First-principles data

* V2Mn in P-3m1, (0001) surface, 13.0 Å film: PBE (remark: doubtful) density of states within about 0.2 eV of the Fermi level 0.972 states/eV per atom
* AuNi2 in C2/m: PBE density of states within about 0.2 eV of the Fermi level 1.548 states/eV per atom, spin polarisation near the Fermi level -75.08 %, largest spin moment on one atom 0.714 μB
* ordered W0.5Mo0.5Si2, (100)-cut slab, about 8 Å thick ({001} on the underlying tetragonal axes), with Ge for the outermost Si: SCAN density of states within about 0.2 eV of the Fermi level 0.424 states/eV per atom
* AuPtLa2 in Amm2, (010) slab, 5.9 Å film: PBEsol density of states within about 0.2 eV of the Fermi level 0.761 states/eV per atom